Computed values

compound, system, functional, remark, result
rutile-type TiO2 with 2 Sc and 1 W substituted on the Ti sublattice per 8-formula-unit cell, "lowest arrangement found, stress-free, space group Imm2, the ideal rutile cell's axes a ≤ b, single domain at 0 K and fixed strain", LDA, "the same calculation in r2SCAN+rVV10 missed its lab check; the cell is polar, so this may be a frozen ferroelectric's response; undoped rutile TiO2 comes out much too soft", "dielectric constant along c between fields of ±1 MV/cm 101; field-induced polarization at 1 MV/cm along the c axis 8.86 μC cm⁻²; W_st (1 MV/cm, E ∥ c) 4.37 J/cm³"
a (111) superlattice of perovskite SrTiO3 and LaAlO3, "2 and 2 cation planes in turn, stress-free, space group R3, pseudocubic axes a ≤ b ≤ c, single domain at 0 K and fixed strain", r²SCAN+rVV10 with PBEsol's Born charges and ε∞, "this method missed its lab check; functionals give different space groups; the cell is polar, so this may be a frozen ferroelectric's response; omits the quantum motion that keeps real SrTiO3 non-polar", "cross-plane relative permittivity ε_r between applied fields of ±1 MV/cm 42.0; polarization induced by 1 MV/cm (normal to the layers, in the stiffer sense) 3.55 μC/cm²; energy density stored at 1 MV/cm (normal to the layers, in the stiffer sense) 1.76 J/cm³; polarization induced by 1 MV/cm (normal to the layers, in the softer sense) 3.70 μC/cm²; energy density stored at 1 MV/cm (normal to the layers, in the softer sense) 1.87 J/cm³"
(111)-oriented SrTiO3/LaScO3 perovskite superlattice, "3 and 1 cation planes in turn, stress-free, space group P1, pseudocubic axes a ≤ b ≤ c, single domain at 0 K and fixed strain", PBEsol, "the same calculation in r2SCAN+rVV10 missed its lab check; the cell is polar, so this may be a frozen ferroelectric's response; omits the quantum motion that keeps real SrTiO3 non-polar", "cross-plane relative permittivity ε_r between applied fields of ±1 MV/cm 93.9; polarization induced by 1 MV/cm (normal to the layers, in the stiffer sense) 7.76 μC/cm²; energy density stored at 1 MV/cm (normal to the layers, in the stiffer sense) 3.90 J/cm³; polarization induced by 1 MV/cm (normal to the layers, in the softer sense) 8.69 μC/cm²; energy density stored at 1 MV/cm (normal to the layers, in the softer sense) 4.49 J/cm³"
"Lu-substituted rutile TiO2 with interstitial hydrogen (8-f.u. supercell, 1 Lu_Ti, 1 H_i)", "lowest arrangement found, stress-free, space group P1, the ideal rutile cell's axes a ≤ b, single domain at 0 K and fixed strain", PBEsol, the same calculation in r2SCAN+rVV10 missed its lab check; undoped rutile TiO2 comes out much too soft, dielectric constant along c between fields of ±1 MV/cm 88.1; field-induced polarization at 1 MV/cm along c (stiffer field polarity) 7.43 μC cm⁻²; dielectric energy density at 1 MV/cm along the stiffer of the ±c directions 3.65 J/cm³; polarization change ΔP from 0 to 1 MV/cm along the softer of the ±c directions 7.99 μC cm⁻²; energy stored per unit volume at 1 MV/cm with the field along c in the more easily polarised sense 4.01 J/cm³
rutile TiO2 with 1 Ti replaced by Zr in a supercell of 8 formula units, "(110) film clamped to the lattice of SnO2, space group P1, the ideal rutile cell's axes a ≤ b, single domain at 0 K and fixed strain", PBEsol, "the same calculation in r2SCAN+rVV10 missed its lab check; functionals give different space groups; for one orientation of the dopants; seems to include a switch that may be irreversible; the cell is polar, so this may be a frozen ferroelectric's response; undoped rutile TiO2 comes out much too soft", secant permittivity along the film normal between ±1 MV/cm 94.4; induced OOP polarization at 1 MV/cm (dielectrically stiffer sense) 6.19 μC cm⁻²; energy-storage density W at 1 MV/cm normal to the film in the stiffer sense 2.97 J/cm³
rutile TiO2 with 1 Ti replaced by Zr in a supercell of 8 formula units, "(001) film at 0% biaxial strain, space group C2/m, the ideal rutile cell's axes a ≤ b, single domain at 0 K and fixed strain", r²SCAN+rVV10 with PBEsol's Born charges and ε∞, this method missed its lab check; undoped rutile TiO2 comes out much too soft, secant permittivity along the film normal between ±1 MV/cm 213; induced polarization along the film normal at E = 1 MV/cm 18.73 μC cm⁻²; capacitive energy density at 1 MV/cm (E ⊥ film plane) 8.71 J/cm³
perovskite LaScO3, "(111) film at -2% biaxial strain, space group P21/c, pseudocubic axes a ≤ b ≤ c, single domain at 0 K and fixed strain", r²SCAN+rVV10 with PBEsol's Born charges and ε∞, not checked against measurements, secant permittivity along the film normal between ±1 MV/cm 28.0; induced polarization along the film normal at E = 1 MV/cm 2.39 μC cm⁻²; capacitive energy density at 1 MV/cm (E ⊥ film plane) 1.18 J/cm³
rutile-type TiO2 with 1 Y and 1 P substituted on the Ti sublattice per 8-formula-unit cell, "lowest arrangement found, stress-free, space group P1, the ideal rutile cell's axes a ≤ b, single domain at 0 K and fixed strain", LDA, "the same calculation in r2SCAN+rVV10 missed its lab check; the cell is polar, so this may be a frozen ferroelectric's response; undoped rutile TiO2 comes out much too soft", "ε_r along b between E = −1 and +1 MV/cm 49.3; induced polarization ΔP_b at 1 MV/cm (E ∥ b, polarity with the weaker response) 4.13 μC cm⁻²; stored energy density ∫E dP from 0 to 1 MV/cm along b, on the stiffer side of the P–E curve 2.05 J/cm³; change in polarization on applying 1 MV/cm along the softer of the ±b directions 4.41 μC cm⁻²; charged energy density for a b-axis field of 1 MV/cm with the dielectrically softer polarity 2.23 J/cm³"
Sn-substituted perovskite SrTiO3 (3 Sn on Ti sites per 8 formula units), "one quasi-random cell, stress-free, space group P1, pseudocubic axes a ≤ b ≤ c, single domain at 0 K and fixed strain", PBEsol, "the same calculation in r2SCAN+rVV10 missed its lab check; functionals disagree on how polar it is; seems to include a switch that may be irreversible; the cell is polar, so this may be a frozen ferroelectric's response; omits the quantum motion that keeps real SrTiO3 non-polar", "ε_r along b between E = −1 and +1 MV/cm 153; induced polarization ΔP_b at 1 MV/cm (E ∥ b, polarity with the weaker response) 5.42 μC cm⁻²; stored energy density ∫E dP from 0 to 1 MV/cm along b, on the stiffer side of the P–E curve 2.44 J/cm³; change in polarization on applying 1 MV/cm along the softer of the ±b directions 21.46 μC cm⁻²; charged energy density for a b-axis field of 1 MV/cm with the dielectrically softer polarity 3.81 J/cm³"
perovskite SrTiO3 with 1 Al substituting for Ti and 1 H interstitial per 4 formula units, "lowest arrangement found, stress-free, space group P1, pseudocubic axes a ≤ b ≤ c, single domain at 0 K and fixed strain", LDA, "the same calculation in r2SCAN+rVV10 missed its lab check; the cell is polar, so this may be a frozen ferroelectric's response; omits the quantum motion that keeps real SrTiO3 non-polar", "ε_r along b between E = −1 and +1 MV/cm 108; induced polarization ΔP_b at 1 MV/cm (E ∥ b, polarity with the weaker response) 8.90 μC cm⁻²; stored energy density ∫E dP from 0 to 1 MV/cm along b, on the stiffer side of the P–E curve 3.55 J/cm³; change in polarization on applying 1 MV/cm along the softer of the ±b directions 10.01 μC cm⁻²; charged energy density for a b-axis field of 1 MV/cm with the dielectrically softer polarity 3.95 J/cm³"
Al-doped rutile TiO2 with 2 Al replacing Ti and 1 O vacancy per 16 formula units, "lowest arrangement found, (001) film at -1% biaxial strain, space group Fmm2, the ideal rutile cell's axes a ≤ b, single domain at 0 K and fixed strain", LDA, "the same calculation in r2SCAN+rVV10 missed its lab check; the rutile cell can't hold a distortion that may lower it; functionals disagree on whether it's polar; the cell is polar, so this may be a frozen ferroelectric's response; undoped rutile TiO2 comes out much too soft", secant permittivity along the film normal between ±1 MV/cm 190; induced polarization along the film normal at E = 1 MV/cm 16.78 μC cm⁻²; capacitive energy density at 1 MV/cm (E ⊥ film plane) 6.95 J/cm³
Al-doped rutile TiO2 with 2 Al replacing Ti and 1 O vacancy per 8 formula units, "lowest arrangement found, (101) film at -2% biaxial strain, space group P1, the ideal rutile cell's axes, single domain at 0 K and fixed strain", r²SCAN+rVV10 with PBEsol's Born charges and ε∞, this method missed its lab check; undoped rutile TiO2 comes out much too soft, secant permittivity along the film normal between ±1 MV/cm 56.8; induced OOP polarization at 1 MV/cm (dielectrically stiffer sense) 4.84 μC cm⁻²; energy-storage density W at 1 MV/cm normal to the film in the stiffer sense 2.38 J/cm³
rutile TiO2 with 1 Ti replaced by Sn in a supercell of 8 formula units, "(110) film clamped to the lattice of IrO2, space group P1, the ideal rutile cell's axes a ≤ b, single domain at 0 K and fixed strain", LDA, "the same calculation in r2SCAN+rVV10 missed its lab check; seems to include a switch that may be irreversible; the cell is polar, so this may be a frozen ferroelectric's response; undoped rutile TiO2 comes out much too soft", secant permittivity along the film normal between ±1 MV/cm 239; induced OOP polarization at 1 MV/cm (dielectrically stiffer sense) 16.36 μC cm⁻²; energy-storage density W at 1 MV/cm normal to the film in the stiffer sense 6.79 J/cm³
perovskite SrTiO3 with 3 Ba for Sr in 4 formula units, "lowest arrangement found, (110) film clamped to the lattice of SrRuO3, space group Pmm2, pseudocubic axes a ≤ b, single domain at 0 K and fixed strain", LDA, "the same calculation in r2SCAN+rVV10 missed its lab check; for one orientation of the dopants; seems to include a switch that may be irreversible; the cell is polar, so this may be a frozen ferroelectric's response; omits the quantum motion that keeps real SrTiO3 non-polar", secant permittivity along the film normal between ±1 MV/cm 328; induced OOP polarization at 1 MV/cm (dielectrically stiffer sense) 6.09 μC cm⁻²; energy-storage density W at 1 MV/cm normal to the film in the stiffer sense 2.81 J/cm³
Mg/Ta-substituted SrTiO3 in the perovskite structure (1 Ti-site Mg and 2 Ti-site Ta per 4 f.u.), "lowest arrangement found, stress-free, space group P-1, pseudocubic axes a ≤ b ≤ c, single domain at 0 K and fixed strain", r²SCAN+rVV10 with PBEsol's Born charges and ε∞, this method missed its lab check; its symmetry isn't settled; omits the quantum motion that keeps real SrTiO3 non-polar, "large-signal permittivity along a over ±1 MV/cm 105; induced polarization P_ind (1 MV/cm, E ∥ a) 9.18 μC cm⁻²; energy-storage density W at E = 1 MV/cm (E ∥ a) 3.46 J/cm³"
Ca2TiO4 in the Ruddlesden-Popper structure, "stress-free, space group Pbca, the ideal Ruddlesden-Popper cell's axes a ≤ b, single domain at 0 K and fixed strain", r²SCAN+rVV10 with PBEsol's Born charges and ε∞, this method missed its lab check, ε_r along b between E = −1 and +1 MV/cm 70.3; induced dipole moment per unit volume along b in a 1 MV/cm field 6.14 μC cm⁻²; volumetric capacitive energy density at 1 MV cm⁻¹ along b 2.99 J/cm³
perovskite SrTiO3 with 4 Y for Sr and 4 Al for Ti in 8 formula units, "one quasi-random cell, stress-free, space group P1, pseudocubic axes a ≤ b ≤ c, single domain at 0 K and fixed strain", PBEsol, "the same calculation in r2SCAN+rVV10 missed its lab check; the cell is polar, so this may be a frozen ferroelectric's response; omits the quantum motion that keeps real SrTiO3 non-polar", "large-signal permittivity along a over ±1 MV/cm 51.2; induced dipole moment per unit volume along a at 1 MV/cm (stiffer bias polarity) 4.44 μC cm⁻²; W_st (1 MV/cm, E ∥ a, stiffer sense) 2.14 J/cm³; induced dipole moment per unit volume along a at 1 MV/cm (softer bias polarity) 4.45 μC cm⁻²; energy-storage density W at E = 1 MV/cm (E ∥ a, softer sense) 2.13 J/cm³"
rutile TiO2 with 1 Zn for Ti and 2 interstitial H in 8 formula units, "lowest arrangement found, stress-free, space group Cm, the ideal rutile cell's axes a ≤ b, single domain at 0 K and fixed strain", r²SCAN+rVV10 with PBEsol's Born charges and ε∞, this method missed its lab check; undoped rutile TiO2 comes out much too soft, "dielectric constant along c between fields of ±1 MV/cm 87.6; field-induced polarization at 1 MV/cm along the c axis 7.66 μC cm⁻²; W_st (1 MV/cm, E ∥ c) 3.80 J/cm³"
rutile TiO2, "(001) film strained 25% of the way to the lattice of MoO2, space group I212121, the ideal rutile cell's axes a ≤ b, single domain at 0 K and fixed strain", LDA, the same calculation in r2SCAN+rVV10 missed its lab check; its symmetry isn't settled; undoped rutile TiO2 comes out much too soft, secant permittivity along the film normal between ±1 MV/cm 357; induced polarization along the film normal at E = 1 MV/cm 31.53 μC cm⁻²; capacitive energy density at 1 MV/cm (E ⊥ film plane) 12.27 J/cm³
rutile TiO2 with 2 Er for Ti and 1 O vacancy in 16 formula units, "lowest arrangement found, stress-free, space group P1, the ideal rutile cell's axes a ≤ b, single domain at 0 K and fixed strain", PBEsol, "the same calculation in r2SCAN+rVV10 missed its lab check; the rutile cell can't hold a distortion that may lower it; the field probably drives it into or near another form; the cell is polar, so this may be a frozen ferroelectric's response; undoped rutile TiO2 comes out much too soft", dielectric constant along c between fields of ±1 MV/cm 207; field-induced polarization at 1 MV/cm along c (stiffer field polarity) 10.98 μC cm⁻²; dielectric energy density at 1 MV/cm along the stiffer of the ±c directions 5.30 J/cm³; polarization change ΔP from 0 to 1 MV/cm along the softer of the ±c directions 25.44 μC cm⁻²; energy stored per unit volume at 1 MV/cm with the field along c in the more easily polarised sense 12.04 J/cm³
rutile TiO2 with 1 Ti replaced by Si in a supercell of 8 formula units, "(110) film clamped to the lattice of RuO2, space group P1, the ideal rutile cell's axes a ≤ b, single domain at 0 K and fixed strain", r²SCAN+rVV10 with PBEsol's Born charges and ε∞, "this method missed its lab check; for one orientation of the dopants; seems to include a switch that may be irreversible; the cell is polar, so this may be a frozen ferroelectric's response; undoped rutile TiO2 comes out much too soft", secant permittivity along the film normal between ±1 MV/cm 124; induced OOP polarization at 1 MV/cm (dielectrically stiffer sense) 7.52 μC cm⁻²; energy-storage density W at 1 MV/cm normal to the film in the stiffer sense 3.35 J/cm³
"Sc-substituted rutile TiO2 with interstitial lithium (8-f.u. supercell, 1 Sc_Ti, 1 Li_i)", "lowest arrangement found, stress-free, space group P1, the ideal rutile cell's axes a ≤ b, single domain at 0 K and fixed strain", r²SCAN+rVV10 with PBEsol's Born charges and ε∞, "this method missed its lab check; functionals disagree on whether it's polar; seems to include a switch that may be irreversible; the cell is polar, so this may be a frozen ferroelectric's response; undoped rutile TiO2 comes out much too soft", dielectric constant along c between fields of ±1 MV/cm 148; field-induced polarization at 1 MV/cm along c (stiffer field polarity) 10.48 μC cm⁻²; dielectric energy density at 1 MV/cm along the stiffer of the ±c directions 4.97 J/cm³; polarization change ΔP from 0 to 1 MV/cm along the softer of the ±c directions 15.48 μC cm⁻²; energy stored per unit volume at 1 MV/cm with the field along c in the more easily polarised sense 4.94 J/cm³
a (001) superlattice of rutile TiO2 and GeO2, "3 and 3 cation planes in turn, stress-free, space group Amm2, the ideal rutile cell's axes a ≤ b, single domain at 0 K and fixed strain", PBEsol, "the same calculation in r2SCAN+rVV10 missed its lab check; the cell is polar, so this may be a frozen ferroelectric's response; undoped rutile TiO2 comes out much too soft", cross-plane relative permittivity ε_r between applied fields of ±1 MV/cm 26.9; out-of-plane ΔP at E = 1 MV/cm 2.29 μC cm⁻²; stored energy density at an out-of-plane field of 1 MV/cm 1.14 J/cm³
perovskite CaTiO3 with 1 Mg substituting for Ti and 1 O vacancy per 8 formula units, "lowest arrangement found, stress-free, space group P1, pseudocubic axes a ≤ b ≤ c, single domain at 0 K and fixed strain", LDA, "the same calculation in r2SCAN+rVV10 missed its lab check; the cell is polar, so this may be a frozen ferroelectric's response; r2SCAN+rVV10 overestimates undoped CaTiO3's permittivity", "ε_r along b between E = −1 and +1 MV/cm 90.4; induced polarization ΔP_b at 1 MV/cm (E ∥ b, polarity with the weaker response) 7.05 μC cm⁻²; stored energy density ∫E dP from 0 to 1 MV/cm along b, on the stiffer side of the P–E curve 3.17 J/cm³; change in polarization on applying 1 MV/cm along the softer of the ±b directions 8.78 μC cm⁻²; charged energy density for a b-axis field of 1 MV/cm with the dielectrically softer polarity 3.96 J/cm³"